Computed values

HSE06 on r2SCAN geometries gives a Zn atom (bonded to 4 O; 3.15 Å from the defect) at an O vacancy holding two H (charge 0; as two H on metals; the missing O was bonded to 3 In and 1 Zn; nearest metals In at 1.8 Å, Zn at 2.0 Å, In at 2.2 Å, In at 2.6 Å and Ga at 3.5 Å) in non-crystalline InGaZnO$_{4}$ (remark: such values missed their lab check; a learned potential made the glass; includes a lasting rearrangement of the glass; the sign means little, as η is near 1) a C_Q (e²qQ/h) of ⁶⁷Zn of -15.8 MHz.